compound & space group & functional & energy of formation [eV per atom] \\
\hline
Cu$_2$Sc$_2$P$_3$ & C2/m, #12 & DFT (r2SCAN) & -1.00 \\
Nb$_2$ZrN & P4/nmm, #129 & DFT (r2SCAN) & -0.93 \\
TlLiFr$_2$Cl$_6$ & Fm-3m, #225 & r2SCAN+rVV10 & -1.79 \\
AlRhNi$_8$La$_2$ & Cmmm, #65 & DFT (r2SCAN) & -0.35 \\
NaBa4Al2B8O18Br3 & P42nm & DFT (r2SCAN) & -2.86 \\
Zr2TaRu5Si2 & P4/mbm & DFT (r2SCAN) & -0.76 \\
NiCo$_5$ & C2/m, #12 & DFT (r2SCAN) & 0.01 \\
Rh$_2$CuF$_{11}$ & Iba2, #45 & r2SCAN+U+rVV10 & -1.60 \\
Pt$_3$Sc$_2$Si$_5$ & Ibam, #72 & DFT (r2SCAN) & -0.87 \\
Zn$_3$AgSr$_2$ & Cm, #8 & DFT (r2SCAN) & -0.25 \\
La$_8$SiAs$_5$ & I-4, #82 & r2SCAN+rVV10 & -1.42 \\
NpSrKBr$_6$ & P-31c, #163 & r2SCAN+rVV10 & -2.07 \\